Crystal  Symmetry  Case  Functional  Remark  Result
GaAl3Sb4  P-43m  Cd on Al's site  the study of a defect (r2SCAN+rVV10, against HSE06's band edges)  -  defect formation energy for a midgap Fermi level, minimized over the allowed atomic chemical potentials 0.33 eV
orthorhombic Ti₆Co₅  Cmmm, #65  -  r²SCAN  -  ΔEf -0.27 eV/atom
triclinic CaMg₃Cr₈F₄₈  P-1, #2  -  r2SCAN+U+rVV10  the magnetic order is undecided  largest atomic magnetic moment 0.85 Bohr magnetons; μ0M 0.13 T; FM stabilisation energy against the most favourable competing order 0.0 meV per magnetic atom
LiBi  P4/mmm  -  r²SCAN  -  modulus of rigidity (G) 11 GPa; Young's modulus 31 GPa
FeB-type YCu  Pnma  -  r2SCAN, from the Fermi surface  -  average plasma frequency 3.03 eV
triclinic MgSc₁₀Hf₄O₂₄  P-1, #2  without spin polarization  r²SCAN  -  theoretical density 5.74 g cm⁻³; cohesion energy 7.23 eV/atom
tetragonal ZnAl₂GeN₄  I-42m, #121  Sn dopant on a Zn site  the study of a defect in HSE06 (with r2SCAN's lattice and size correction)  -  depth of the defect donor level from the conduction band edge (HSE06 hybrid functional) 0.67 eV; HSE06 ionization energy of the deepest defect level, measured from the nearer band edge 0.79 eV
trigonal Ti₆ON₂  P-31m, #162  -  r²SCAN  -  modulus of rigidity (G) 103 GPa; Young's modulus 262 GPa